formula & symmetry & theory & result \\
\hline
Rb₂Ga₂O₇B₂ & P2₁/c & r2SCAN & mean net atomic charge of Rb from Bader analysis 0.88 e; mean net atomic charge of Ga from Bader analysis 1.97 e; mean net atomic charge of B from Bader analysis 2.41 e; mean net atomic charge of O from Bader analysis -1.50 e \\
Mg₂CuCl₆ & C2/m & r2SCAN+U+rVV10 & shortest Cu–Cl bond length 2.30 Å; shortest Mg–Cl bond length 2.41 Å \\